{"formula": "Ba₂AgAuO₄", "sg": "C2/m, #12", "case": "[100]–[001] shear strain: +1.12%", "xc": "HSE06 hybrid DFT", "calculated smallest direct gap [eV]": 2.303, "energy relative to the unstrained cell [meV/atom]": 0.232, "shear stress [GPa]": 0.365}
{"formula": "Na₅Li₃O₄", "sg": "P4̄3m, #215", "xc": "DFT-LDA", "highest zone-centre vibration of the computed cell [cm⁻¹]": 455.4}
{"formula": "Au₃BiS₄", "sg": "I4̄2m, #121", "xc": "HSE06 hybrid DFT", "remark": "without LO-TO splitting", "highest zone-center phonon frequency [cm⁻¹]": 261}
{"formula": "Ag3PdNi", "sg": "P2/m", "case": "at 8 GPa", "xc": "HSE12", "remark": "doubtful: the cell isn't fully relaxed", "calculated band gap [eV]": 0.0}